Formula, Symmetry, Case, Theory, Remark, Result
amorphous In-Ga mixed oxide with a molar In-to-Ga ratio of 1:1, -, "In atom (bonded to 5 O and 1 H; to 5 O without the defect; 2.02 Å from the defect) at interstitial H (charge -1; as H on metal; nearest metals In at 1.8 Å, In at 2.0 Å, Ga at 3.1 Å, Ga at 3.5 Å and Ga at 3.7 Å)", r²SCAN, "such values missed their lab check, which had only other elements; a learned potential made the glass; usually not the lowest form at this charge", ¹¹⁵In C_Q 222 MHz; ηQ 0.78
SiO2/Si0.75Ge0.25(001) with the substrate at its relaxed lattice constant, -, O atom (bonded to 2 Si at 1.60 to 1.63 Å with an angle of 133°; 3.3 Å from the defect's centre; 1.3 Å into the amorphous SiO2 from the interface) at a Ge dangling bond (backed by three Si) (charge 0; spin moment 1 μB; 0.6 Å into the Si0.75Ge0.25 from the interface) in a stack, HSE, one small model of the interface; the alloy is an ordered stand-in, IAO-derived net atomic charge q(O) in the ground state -0.91 e
pristine Co(0001) surface, -, "reaction Cu(acac)2 → Cu(acac)* + acac* (dissociative adsorption), A = 0.84 nm² per surface cell", r2SCAN+rVV10, a bond of the adsorbed molecule has already changed, zero-point energy correction to the adsorption energy before reaction -0.05 eV
reaction Al(iPr-amd)Cl2* → Al(iPr-amd)Cl* + Cl* on Al/Cu-terminated η2-CuAl(001) (axes b < c < a), -, "iPr-amd: N,N'-diisopropylacetamidinate", r2SCAN+rVV10//rev-vdW-DF2, the same calculation in rev-vdW-DF2 missed its lab check, transition-state energy relative to the adsorbed reactant 0.02 eV; ETS relative to the gas-phase reactant -1.81 eV
"bare CoSi2(111), ending in a Si-Co-Si trilayer", -, "ordered monolayer of the thiol C4H10S (R-SH → RS* + ½ H2, R = butyl), molecular coverage 5.47 nm⁻², 2 per periodic cell", rev-vdW-DF2, this kind of calculation missed its lab check; such changes were mostly too negative, change in work function after coating (Δφ) -2.30 eV
a 2-atom Zn cluster on monolayer MoSe2, -, lowest flat-lying form, r2SCAN+rVV10, -, shortest Zn-Zn bond length in the cluster 2.73 Å; shortest interatomic distance to Se in the surface 3.12 Å; Q_Bader of the cluster 0.20 e; Hirshfeld-partitioned net spin moment on the supported cluster 0.0 Bohr magnetons; cluster/support interaction energy with the isolated cluster kept at its adsorbed geometry (positive for attraction) 0.57 eV
Co solute at the fcc Cu Σ3 (112)[1-10] STGB, -, "solute in place of Cu, solute density per area 1.6 nm⁻²", PBEsol + Landauer transport, the same calculation in r2SCAN missed its lab check on pure metals' clean boundaries; the solute hardly binds there; the solute's site lies off the boundary plane; the functionals differ widely on the added resistance; what a magnetic solute adds depends strongly on the functional; may not be converged, excess specific resistance relative to the clean boundary 0.134 fΩ m²; specific resistance 0.238 fΩ m²; mean electron reflectance 21.1 %; G/A (Landauer) 0.8891 ×10¹⁵ S/m²
Si(110) surface with each outermost Si atom capped by one H atom, -, "F atom (bonded to Si of the surface; one of 3 alike) of reacted ClF3 (split into Cl (on Si) and 3 × F (on Si)), adsorbed at an areal density of 0.80/nm²", PBEsol ΔSCF on r2SCAN+rVV10 geometries, other products may be lower, "F 1s binding energy (referenced to the vacuum level of the adsorbate-free surface, calibrated to one measured line) 691.16 eV"
low quartz (SiO2), -, "aluminum atom occupying a silicon lattice site paired with an aluminum atom occupying a silicon lattice site (Al_Si–Al_Si), lowest-energy configuration for each charge state", DD-r2SCAN, the supercell may bias an open shell's anisotropy; not checked against measurements, "algebraically smallest eigenvalue of Pij, the elastic dipole tensor, in the +1 charge state with EF at the valence-band edge (positive if the crystal expands) -10.3 eV; second-largest principal value of the elastic dipole tensor Pij at q = +1 with the Fermi level at the valence band edge (positive sign for expansion) 6.6 eV; highest elastic dipole principal value for the defect with charge +1, Fermi level at the top of the valence band (expansion positive) 13.5 eV"
gaseous In(allyl)3, -, name: tris(allyl)indium, binary-encounter-Bethe (BEB) theory on G0W0 levels//ωB97X-D3(BJ), this method missed its lab check, maximum of the total ionization cross section σ_ion(E) for electron collisions 29.9 Å²
SiHCl3 on Si-terminated TaSi2(10-12) with 3.9 preadsorbed N(CH3)2 per nm², -, in-plane cell area 1.53 nm², RPBE//rev-vdW-DF2, the same calculation in rev-vdW-DF2 missed its lab check on clean surfaces; an adsorbed state may be short-lived, adsorption energy relative to that on the clean surface (positive = destabilized) -0.04 eV
θ-Al2O3, C2/m, "N on O's site next to a vacancy of Al, charge -1, spin 1/2, on the Al site with 4 O at a mean 1.77 Å and the O site with 3 Al at a mean 1.79 Å, about C1 symmetry", HSE, this charge is never the stable one, total spin population on the Al atoms 0.03 electrons; total spin population on the N atoms 0.59 electrons; total spin population on the O atoms 0.38 electrons
cubic Y2O3, -, "nitrogen atom occupying an oxygen lattice site paired with a nitrogen atom occupying an oxygen lattice site (N_O–N_O), charge +1, spin 1/2, about C2 symmetry, nucleus: O with 4 Y at 2.23 to 2.35 Å, 3.52 Å from the atom with the most spin, mean of 2 alike", PBEsol on HSE06 geometries, -, Fermi contact hyperfine coupling a_iso of ¹⁷O -0.30 MHz; ¹⁷O anisotropic HFCC A_aniso (A∥ = A_iso + 2A_aniso) -0.28 MHz; ¹⁷O quadrupole coupling constant 0.76 MHz; atomic spin population (Voronoi partitioning) 0.002 electrons
elementary step IrO(hfac)* ⟶ Ir(hfac)* + O* on Ir(100), -, hfac: hexafluoroacetylacetonate, harmonic transition-state theory on optB88-vdW//rev-vdW-DF2, "the same calculation in rev-vdW-DF2 missed its lab check on barriers; the barrier may be far too high, as the path may not begin at the reactant's lowest pose", "log10 kf(200 °C) in s⁻¹ 5.1; log10 kf(300 °C) in s⁻¹ 6.4; log10 kf(400 °C) in s⁻¹ 7.3; log10 of the reverse rate constant in s⁻¹ at 300 °C, per site at unit coverages 6.1"
monoclinic HfO2, P21/c, "C on O's site next to La on Hf's site, on the O site with 3 Hf neighbours at a mean 2.08 Å, net spin 0 μB at charge +3 and 1 μB at charge +2", r²SCAN, "it has rearranged away from the named sites; from an extrapolated curve; such barriers missed their lab check, and real ones can be far lower", "electron capture barrier Eb (classical, CCD, initial charge state q = +3) 0.49 eV"
gaseous TiH(iPr)3, -, name: hydridotriisopropyltitanium, binary-encounter-Bethe (BEB) theory on G0W0 levels//ωB97X-D3(BJ), not checked against measurements, electron-impact ionisation rate coefficient for Maxwellian electrons at kT = 2 eV 1.1e-15 m³/s; electron-impact ionisation rate coefficient for Maxwellian electrons at kT = 3 eV 7.8e-15 m³/s; electron-impact ionisation rate coefficient for Maxwellian electrons at kT = 5 eV 4.8e-14 m³/s; electron-impact ionisation rate coefficient for Maxwellian electrons at kT = 10 eV 2.4e-13 m³/s
SiH2I2 + CH3CH(CH3)OH → SiHI2OCH(CH3)2 + H2 (gas-phase protonolysis), -, -, CCSD(T)//ωB97X-D3(BJ), "the same calculation in ωB97M-V missed its lab check on activation energies; its basis overbinds saddles with such heavy atoms, so the barrier is probably too low", enthalpy barrier at 298 K with respect to the free reactants on the singlet potential energy surface 110.0 kJ mol⁻¹
TiN, Fm-3m, "ordered alloy with Cu on 1 of 8 Ti sites, neutral Ti7CuN8 cell of symmetry R3m", GGA-PBEsol, -, mean lattice parameter ⟨a⟩ (host-cell basis) 4.214 Å; averaged lattice parameter α (host-cell basis) 90.07 °; mean cell angle β of the host's cell 90.07 °; mean cell angle γ of the host's cell 89.93 °
near-interface Ge dangling bond with three Ge back-bonds at SiO2/Ge(001), -, "1.1 Å into the Ge from interface 2, total charge 0, reaction: Ge• + HF → Ge-F + H", RPBE, one path at one site in one model; not checked against measurements, initial-state energy relative to the isolated neutral dangling bond and gas-phase HF -0.19 eV; energy change from the isolated neutral dangling bond and gaseous HF to the final state 1.89 eV; reaction energy at infinite separation of reactants and products 1.81 eV
am-Ga2O3, -, "O atom (bonded to 3 Ga; 3.66 Å from the defect) at an O vacancy (charge 0; the missing O was bonded to 3 Ga; nearest metals Ga at 2.1 Å, Ga at 2.1 Å, Ga at 2.3 Å, Ga at 3.0 Å and Ga at 3.2 Å)", LAK on r2SCAN geometries, such values missed their lab check; a learned potential made the glass, oxygen-17 quadrupolar coupling C_Q 5.21 MHz
Si0.5Ge0.5(100)-(2×1):H surface with one H bonded to each dimer atom, -, "recoil ejection of H from the surface, H recoil perpendicular to and away from the surface, site 0.08 Å below the outermost atom, 1 H–Si surface bond, cell area 1.22 nm², 0 K", r2SCAN+rVV10 on r2SCAN geometries, not checked against measurements, ΔE for removal of neutral H to infinity (all atoms frozen) 3.52 eV
MgO, Fm-3m, "scandium atom occupying a magnesium lattice site paired with a magnesium monovacancy (Sc_Mg–V_Mg), charge +2, spin 3/2, about C2v symmetry, nucleus: O with 5 Mg at 2.13 to 2.23 Å, with the most spin, mean of 2 alike", HSE, -, spin-up minus spin-down p occupation in the atom's PAW sphere 0.605 electrons
gas-phase abstraction channel Cu(iPr-amd) + NH2 → Cu(CH3CH(CH3)NC(CH3)NC(CH3)CH3) + NH3, -, "iPr-amd: N,N'-diisopropylacetamidinate", PW6B95-D3(BJ)//ωB97X-D3(BJ), the same calculation in ωB97M-V missed its lab check on activation energies; the saddle lies below the separated products, H(TS) − H(separated reactants) at 298 K on the doublet (S = 1/2) surface -131.3 kJ mol⁻¹
PdSi, Pnma, "structure type MnP, lattice parameters b < a < c, [100] tensile test under uniaxial stress conditions", r²SCAN, past the first instability in r2SCAN, transverse strain ε⊥ orthogonal to [010] and the load under an applied tensile strain of 15% 0.5 %; transverse strain ε⊥ orthogonal to [010] and the load under an applied tensile strain of 17.5% 0.6 %; transverse strain ε⊥ orthogonal to [010] and the load under an applied tensile strain of 20% 0.7 %
reaction chd* → cyclo[CH2CHCHCHCHCH]* + H* on Rh(111) precovered with 11.9 H per nm², -, "1.01 nm² cell, chd: 1,3-cyclohexadiene", RPBE//rev-vdW-DF2, -, transition-state energy relative to the adsorbed reactant 0.61 eV
bare NiAl(110), -, "ordered monolayer of the phosphonic acid C10H6F17O3P (R-PO(OH)2 → RPO3H* + ½ H2, R = 1H,1H,2H,2H-perfluorodecyl)", BEEF-vdW on rev-vdW-DF2 geometries, this kind of calculation missed its lab check, SAM packing density with the lowest energy per adsorbate (2.47 vs 2.89 vs 3.46) 2.89 molecules/nm²
amorphous Ga-Zn oxide (Ga:Zn = 5:1), -, "O atom (bonded to 2 Ga and 1 Zn; 3.61 Å from the defect) at interstitial H (charge -1; as a hydroxyl; nearest metals Zn at 2.5 Å, Ga at 2.5 Å, Ga at 2.6 Å, Ga at 2.6 Å and Ga at 2.8 Å)", LAK on r2SCAN geometries, such values missed their lab check; a learned potential made the glass; metals trap two of the electrons, oxygen-17 quadrupolar coupling C_Q 5.25 MHz
diamond (C), -, "substitutional sulfur impurity paired with a substitutional sulfur impurity (S_C–S_C), charge +2, atom: S with 3 C at 1.66 Å and 1 S at 2.22 Å, part of the defect", HSE06 ΔSCF on r2SCAN geometries, "such values missed their lab check, which had only other elements; one k-point can split like atoms by about 0.3 eV", ΔEB(S 2p) relative to S_C (q = +2) -3.49 eV
MgZn3Se4, P-43m, "Al on Mg's site, an ordered alloy, with the pure elements as reservoirs", HSE, not checked against measurements, defect formation energy at mid-gap 0.47 eV; ground-state defect charge for EF − EV = Eg/2 1 e; formation energy in the +1 charge state with the Fermi level at the valence band maximum -0.84 eV
interstitial boron at the coincidence interface joining Si-terminated CoSi2(111) and Ta-terminated WC-type TaN(0001), -, "lowest-energy interstitial position, area per solute 0.86 nm², commensurate at 7:12 surface cells, twist angle of 10.9°, in-plane strains of -2.2% and -2.2% in TaN", r²SCAN, "not checked against measurements; an idealized interface, with no sites tried inside the TaN; it's nearly two separate defects in one place", "segregation energy from its most stable form, which pushes one Co off its site into an interstice, in bulk CoSi2 (negative if bound) -1.02 eV"
wurtzite GaN, -, "fluorine atom occupying a nitrogen lattice site paired with a lithium atom occupying a gallium lattice site (F_N–Li_Ga), charge 0, atom: Li with 3 N at 1.96 to 1.98 Å and 1 F at 2.23 Å, part of the defect", r²SCAN, -, ground-state q_Bader(Li) 0.84 e
polar orthorhombic (Pca21) Hf0.5Zr0.5O2 with Ta on 12.5% of the cation sites and N on 6.25% of the anion sites, -, "unstressed, one Hf14Zr14Ta4O60N4 special quasi-random structure, single-domain, long axis labelled 1, positive 3 along the polarization relative to the fluorite parent phase", r2SCAN+rVV10, -, clamped-ion term e33^(0) 0.64 C/m²; e33^int -1.95 C/m²; clamped-ion C33 454 GPa